Calculated properties

Compound & Space group & System & Functional & Remark & Result \\
\hline
Mg$_{12}$PtIn$_{3}$ & P4/mmm, #123 & Hg on the In site (site 2 of 2), 1-in-6 replacement & revTPSS & - & density of states within about 0.4 eV of the Fermi energy 0.413 states/eV per atom \\
NiCu$_{5}$Al$_{2}$ & P4/mmm, #123 & neutral Ni antisite on the Cu site (next to 4 Al and 8 Cu), 32 atoms/cell & HSE03 & - & density of states within about 0.4 eV of the Fermi energy 0.300 states/eV per atom \\
ordered W$_{0.25}$Mo$_{0.75}$ & P2/m, #10 & - & r²SCAN & - & density of states within about 0.4 eV of the Fermi energy 0.570 states/eV per atom \\
ZrNi$_{4}$In & F$\bar{4}$3m, #216 & - & LDA & - & density of states within about 0.4 eV of the Fermi energy 0.840 states/eV per atom \\
HfZr4C4 & I4/m & neutral C vacancy, 36-atom cell & PBEsol & - & density of states within about 0.4 eV of the Fermi energy 0.344 states/eV per atom \\
RuCu$_{4}$Al$_{10}$ & I4/mmm, #139 & - & HISS & - & density of states within about 0.4 eV of the Fermi energy 0.288 states/eV per atom \\
ZrNiCuAl & F-43m & Ag substituting for Cu, 1 in 8 & HISS & - & density of states within about 0.4 eV of the Fermi energy 0.298 states/eV per atom \\
fcc NpH$_{2}$ & - & - & PBEsol & not the ground state & density of states within about 0.4 eV of the Fermi energy 1.496 states/eV per atom; spin polarization P close to the Fermi level 76.45 %; highest spin magnetic moment among all atomic sites 2.901 μB \\
Ni$_{2}$In$_{3}$ & P$\bar{3}$m1, #164 & Cr on the In site (11-fold site), 1-in-18 replacement & r²SCAN & - & density of states within about 0.4 eV of the Fermi energy 0.385 states/eV per atom; spin polarization P close to the Fermi level 8.29 %; M$_{tot}$ per cell 4.138 μB; highest spin magnetic moment among all atomic sites 3.664 μB \\
HfCoNi$_{4}$ & F$\bar{4}$3m, #216 & - & HSE06 & - & density of states within about 0.4 eV of the Fermi energy 0.370 states/eV per atom; spin polarization P close to the Fermi level -25.46 %; highest spin magnetic moment among all atomic sites 1.898 μB \\
HfPt$_{3}$Se$_{6}$Te$_{2}$ & P3m1, #156 & Bi on the Se site (site 2 of 6), 1-in-18 replacement & BEEF-vdW & - & density of states within about 0.4 eV of the Fermi energy 0.319 states/eV per atom \\
Zr3FeSi3 & C2/m & Mn substituting for Fe, 1 in 6 & r²SCAN & - & density of states within about 0.4 eV of the Fermi energy 0.489 states/eV per atom \\
YB$_{2}$C$_{2}$ & I4/mcm, #140 & Ta on the Y site, 1-in-8 replacement & PBEsol & - & density of states within about 0.4 eV of the Fermi energy 0.168 states/eV per atom \\
La$_{6}$ZnBi$_{2}$ & P$\bar{6}$2m, #189 & Al on the Zn site, 16.7% Al substitution & PBEsol & doubtful: the cells may differ in a second way, such as a distortion that only some of them made, so their differences needn't come from the stated change & density of states within about 0.4 eV of the Fermi energy 1.182 states/eV per atom \\
TlSe-type InGaSe2 & I4/mcm & Hg substituting for Ga, 1 in 8 & r²SCAN & - & density of states within about 0.4 eV of the Fermi energy 0.214 states/eV per atom \\
MnCo2Sn & Fm-3m & Ni substituting for Co, 1 in 16 & PBEsol & - & density of states within about 0.4 eV of the Fermi energy 0.447 states/eV per atom; M$_{tot}$ per cell 41.04 μB; highest spin magnetic moment among all atomic sites 3.216 μB \\
Ti$_{2}$Cr$_{2}$C$_{3}$N & R$\bar{3}$m, #166 & neutral C monovacancy (next to 6 Cr), 32 atoms/cell & PBEsol & - & density of states within about 0.4 eV of the Fermi energy 0.488 states/eV per atom; spin polarization P close to the Fermi level 6.72 %; M$_{tot}$ per cell 1.868 μB; highest spin magnetic moment among all atomic sites 1.064 μB \\
LaRhAl$_{4}$Si$_{2}$ & P4/mmm, #123 & - & PBEsol & - & density of states within about 0.4 eV of the Fermi energy 0.321 states/eV per atom \\
WMo$_{5}$N$_{6}$ & R32, #155 & Sb on the Mo site (site 1 of 3), 1-in-20 replacement & r²SCAN & - & density of states within about 0.4 eV of the Fermi energy 0.504 states/eV per atom \\
Y$_{2}$Pd$_{2}$Ga & P4/mbm, #127 & - & r²SCAN & - & density of states within about 0.4 eV of the Fermi energy 0.558 states/eV per atom \\
B2 CoSi & - & Nb on the Co site, 25% Nb substitution & HSE06 & - & density of states within about 0.4 eV of the Fermi energy 0.353 states/eV per atom; spin polarization P close to the Fermi level -17.67 % \\
CrNi5P & P4/mmm & - & PBEsol & - & density of states within about 0.4 eV of the Fermi energy 0.851 states/eV per atom; spin polarization P close to the Fermi level 61.25 %; highest spin magnetic moment among all atomic sites 2.308 μB \\
Zr$_{4}$GaB & P4/mcc, #124 & - & PBEsol & - & density of states within about 0.4 eV of the Fermi energy 1.064 states/eV per atom \\
Pt3SeS3Te2 & P3m1 & neutral Te vacancy (site 2 of 2), 36-atom cell & HSE06+D3(BJ) & - & density of states within about 0.4 eV of the Fermi energy 0.199 states/eV per atom \\